Calculated properties

Task: estimate the DFT-PBEsol result for a (001)-oriented slab of PtCu2 (about 11 Å thick, with iron in place of the outermost copper).
Answer: electronic DOS in a window of about ±0.2 eV centered on the Fermi energy 0.683 states/eV per atom, spin polarisation of the electronic states near the Fermi level -46.00 % and maximum spin magnetic moment on a single atom 3.285 μB